Simulation summary

* In2Li2GeSe6 [Cc]: r²SCAN+rVV10 energy spacing of the two uppermost valence bands 0.00 eV
* In8CuSc2 [P4/mmm]: r²SCAN reflectance at a wavelength of 450 nm 66 %, reflectance at a wavelength of 550 nm 66 %, reflectance at a wavelength of 633 nm 69 %, reflectance at a wavelength of 650 nm 69 %
* Sn2NbZr3C2 [P3m1]: r²SCAN elastic tensor component C11 227 GPa, elastic tensor component C12 81.8 GPa, elastic tensor component C13 106 GPa, elastic tensor component C33 257 GPa, elastic tensor component C44 100 GPa, elastic tensor component C14 -0.4 GPa
* C8H14N2O9 [P2_1]: r²SCAN+rVV10 nearest-neighbour H–O distance 0.98 Å, nearest-neighbour H–N distance 1.02 Å, nearest-neighbour C–H distance 1.09 Å, nearest-neighbour C–O distance 1.22 Å
* KPuO6As [P-1]: r²SCAN electron DOS mass mde 8.6 m_0, conduction-band effective DOS at room temperature 6.3e+20 cm⁻³, gap to the next-higher conduction band in the same spin channel 0.00 eV, energy offset to the CBM of the other spin channel 0.35 eV, hole effective mass 12 m_0, hole density-of-states effective mass 9.3 m_0
* NH4CaBr3 [P2_1]: r²SCAN+rVV10 in-plane electron effective mass 0.38 m_0, electron DOS mass mde 0.39 m_0, conduction-band effective DOS at room temperature 6.2e+18 cm⁻³, energy separation between the two lowest conduction bands 0.23 eV, hole effective mass 2.6 m_0, in-plane hole mass 2.1 m_0
* PuTl2O2F4 [C2/m]: r²SCAN+U average volume of thallium atoms by Bader partitioning 27.8 Å^3, average volume of plutonium atoms by Bader partitioning 14.3 Å^3, average volume of oxygen atoms by Bader partitioning 15.5 Å^3, average volume of fluorine atoms by Bader partitioning 14.8 Å^3
* NpAg2O4 [C2/m]: r²SCAN+U formation energy relative to the convex hull 0.0 meV per atom, ρ 8.24 g/cc
* Ba5P5Br3 [C2/m]: HSE computed energy gap 0.0 eV
* Ag4YLa5 [P4/mmm]: r²SCAN volume per atom 30 A^3/atom
* Tl3AsSe3 [R3m]: r²SCAN+rVV10 electron mass m* in the basal (ab) plane 0.34 m_0, conduction-band effective mass along c 0.31 m_0
* ZrPt2Ge [Cmcm]: r²SCAN interband imaginary permittivity ε″ at 3 eV 17, interband imaginary permittivity ε″ at 5 eV 9.8
* KTlWSe4 [P21/m]: r²SCAN+rVV10 volume per atom 31 A^3/atom
* Cs4B2S5 [Cm]: r²SCAN+SOC valence-band spin-splitting energy 5 meV, SOC-induced conduction-band spin splitting 0.00 meV
* moschelite (mercury(I) iodide) [I4/mmm]: r²SCAN+rVV10 formation energy from the elements -0.3 eV/atom [experimental value: formation enthalpy -121.3 kJ/mol for Hg2I2 (298 K)]
* cobalt(II) sulfate [P3_121]: r²SCAN+U B/G ratio 1.95, speed of longitudinal sound waves 3.86 km s⁻¹, shear wave velocity 2.13 km s⁻¹, Debye sound velocity vD 2.37 km s⁻¹, Debye temperature (ΘD) 299 K, minimum lattice thermal conductivity 0.81 W/(m·K)